Simulation summary

[DFT (PBEsol)] ordered Mg0.5Hg0.5S (No. 33): V/N = 23.9 Å^3/atom
[DFT (PBEsol)] BaCoSeSO8 (No. 8): V/N = 14.2 Å^3/atom
[r2SCAN meta-GGA] FeCo4Pt6Cu (Pmm2): V/N = 13.5 Å^3/atom
[PET-OMat-S (machine-learned potential)] La2FeCoCGe2 (No. 8): V/N = 18.4 Å^3/atom